DFT results

With harmonic transition-state theory on RPBE//rev-vdW-DF2, we obtain for the surface step Zn(C2H5)(acac)* → Zn(C2H5)* + acac* on the Ru(0001) surface (acac: acetylacetonate) a log10 k_fwd (s⁻¹) at 200 °C of 13.0, a log10 k_fwd (s⁻¹) at 300 °C of 13.1, a log10 k_fwd (s⁻¹) at 400 °C of 13.1, a log10 of the reverse rate constant in s⁻¹ at 300 °C, per site at unit coverages of 8.3 and a base-10 logarithm of the reactive sticking coefficient at 300 °C of -7.0.
With harmonic transition-state theory on RPBE//rev-vdW-DF2, we obtain for the reaction H2* → 2 H* on Mo(321) precovered with 13.5 H per nm² (1.11 nm² cell) a log10 k_fwd (s⁻¹) at 200 °C of 12.7, a log10 k_fwd (s⁻¹) at 300 °C of 12.7, a log10 k_fwd (s⁻¹) at 400 °C of 12.8, a log10 of the reverse rate constant in s⁻¹ at 300 °C, per site at unit coverages of 7.9 and a log10 of the probability of reaction per impinging gas molecule at 300 °C, provided the layer does not block it of -2.9.
Calculations on the reaction CHCHC* → CCHC* + H* on Rh(211) with harmonic transition-state theory on optB88-vdW//rev-vdW-DF2 (remark: the same calculation in rev-vdW-DF2 missed its lab check on barriers) yield a log10 k_fwd (s⁻¹) at 200 °C of 3.3, a log10 k_fwd (s⁻¹) at 300 °C of 5.1, a log10 k_fwd (s⁻¹) at 400 °C of 6.4 and a log10 of the reverse rate constant in s⁻¹ at 300 °C, per site at unit coverages of 7.5.
Calculations on the dissociation of adsorbed CH3F into adsorbed CH3 and adsorbed F on the Ru/Si-terminated (110) surface of CsCl-type RuSi with harmonic transition-state theory on r²SCAN+rVV10//rev-vdW-DF2 (remark: the same calculation in rev-vdW-DF2 missed its lab check on barriers) yield a log10 k_fwd (s⁻¹) at 200 °C of 1.0, a log10 k_fwd (s⁻¹) at 300 °C of 3.1, a log10 k_fwd (s⁻¹) at 400 °C of 4.6, a log10 of the reverse rate constant in s⁻¹ at 300 °C, per site at unit coverages of -5.8 and a base-10 logarithm of the reactive sticking coefficient at 300 °C of -8.7.